Calculated properties

orthorhombic PdZrSb(001) in Pnma, 7.9 Å film
functional: r2SCAN meta-GGA
work function: 3.7 eV

CoNiCuSi in F-43m, neutral Ni-on-Cu antisite, 32-atom cell, from the pure elements
functional: r2SCAN+rVV10
formation energy: -0.1 eV

orthorhombic Cd2MgSe2Te in Cmc21
functional: DFT (PBEsol)
formation energy: -0.7 eV/atom

orthorhombic CuScSrSSe2(110) in Cmcm, 3.7 Å film
functional: r2SCAN meta-GGA
surface energy: 0.7 J/m2